We ran r2SCAN+rVV10 on CsLaCdTe$_3$ in Cmcm, No. 63 and found that its shear modulus of elasticity is 12 GPa and its Young's modulus of elasticity is 29 GPa.
When In$_2$PbSe in I$\bar{4}$2d, No. 122 is calculated with r2SCAN+rVV10, the shear modulus of elasticity is 14 GPa and the Young's modulus of elasticity is 37 GPa.